Calculated properties

MgZn7Se8 (No. 216), W(i) defect, an ordered alloy
functional: DD-RSH-CAM
minimum W–Se interatomic distance in charge state +3: 2.69 Å
minimum W–Zn interatomic distance in charge state +2: 2.64 Å
minimum W–Zn interatomic distance in charge state +1: 2.61 Å
minimum W–Zn interatomic distance in charge state 0: 2.60 Å

alpha-quartz GeO2 (P3121), Nb on Ge's site, with the pure elements as reservoirs
functional: rev-vdW-DF2 with HSE06 band edges
remark: not checked against measurements
formation energy ΔE_f with the Fermi level at the center of the bandgap: -3.84 eV
ground-state defect charge for E_F − E_V = E_g/2: 1 e

zircon (ZrSiO4), N(O)-P(Si), charge 0, atom: P with 1 N at 1.56 Å and 3 O at 1.57 Å, part of the defect
functional: r²SCAN
ground-state Bader charge of P: 3.64 e

Si/Ti co-substituted Pca2₁ ZrO2 (Si on 3.12% of cation sites, Ti on 3.12% of cation sites), stress-free, one quasi-random Zr30SiTiO64 cell
functional: r2SCAN+rVV10
remark: not checked against measurements; the polar phase is strongly distorted
lattice constant a: 5.279 Å
lattice constant b: 5.062 Å
c-axis lattice parameter: 5.074 Å

the reaction AlH3(N(CH3)3)* → AlH2(N(CH3)3)* + H* on Al-terminated Al3Ti(110) precovered with 6.4 I per nm², 1.4 nm² cell
functional: optB88-vdW//rev-vdW-DF2
remark: the same calculation in rev-vdW-DF2 missed its lab check on clean surfaces' barriers; the layer has a lower arrangement that the search missed; any barrier to entering the layer is left out
transition-state level on the energy profile, with the gas-phase reactant as zero: -1.05 eV

near-interface hydrogen interstitial in a-Al2O3/bixbyite-In2O3(001), 2.6 Å into the bixbyite In2O3 from interface 2, bonded to 1 O at charge +1, bonded to 1 In at charge -1
functional: HSE
remark: one site in one model; one charge is only metastable; this method missed its lab check; includes rebonding
mass-weighted structural difference between the equilibrium geometries in charge states +1 and -1: 11.0 amu^½ Å

ruthenium metal (No. 194), cleavage along a (0001) plane doped with Al at Ru sites, 7.9 Al per nm² or 1 per 2 primitive cells of the plane, neutral cell, cut between atomic planes 2.13 Å apart
functional: PBEsol on rescaled r2SCAN geometries
remark: not checked against measurements; may be of another magnetic state
energy per unit cross-sectional area to cleave into two relaxed surfaces: 4.99 J/m2

reaction Al(dmap)I2* → AlI2* + dmap* on Al/Cu-terminated θ-CuAl2(101), dmap: 1-dimethylamino-2-propoxide
functional: rev-vdW-DF2
remark: this method puts whole depositions too far uphill
energy change of the surface reaction, each species adsorbed on its own: 0.08 eV

hafnium diboride (No. 191), Sn(Hf) defect
functional: RPBE on r2SCAN geometries
remark: not checked against measurements; may not be converged with the cell's size
Sn impurity formation energy, referenced to bulk Sn and bulk Hf: 6.87 eV

sinoite (disilicon dinitride oxide), B(Si)-P(Si), charge -1, spin 1/2, about C1 symmetry, nucleus: B with 1 O at 1.47 Å and 3 N at 1.57 to 1.59 Å, part of the defect, 3.03 Å from the atom with the most spin
functional: r2SCAN on HSE06 geometries
remark: this charge is never the stable one
nuclear quadrupole coupling constant of ¹¹B: -0.25 MHz
Voronoi spin population of the atom: 0.060 electrons

gallium(III) nitride, Li(Ga)-Zn(Ga), net spin 2 μB at charge -1 and 1 μB at charge -2
functional: DD-r2SCAN
remark: the pair isn't bound at some charges; from an extrapolated curve; such barriers missed their lab check, and real ones can be far lower
height of the crossing point above the initial-state minimum in the configuration coordinate diagram, electron capture at q = -1: 0.72 eV
activation barrier for capture of an electron at charge -1, Marcus model: 0.95 eV
height of the crossing point above the initial-state minimum in the configuration coordinate diagram, hole capture at q = -2: 0.23 eV
Marcus barrier for hole capture in charge state -2: 0.12 eV

diamond cubic Si (Fd-3m), In on Si's site next to S on Si's site, charge 0, spin 1/2, about C3v symmetry, nucleus: Si with 4 Si at 2.36 to 2.37 Å, 5.87 Å from the atom with the most spin, mean of 6 alike
functional: PBEsol on HSE06 geometries
remark: probably depends on the cell's size; the isotropic part lacks core polarization
²⁹Si isotropic hyperfine coupling constant: -20.2 MHz
²⁹Si dipolar hyperfine coupling T (A∥ = a_iso + 2T): -0.46 MHz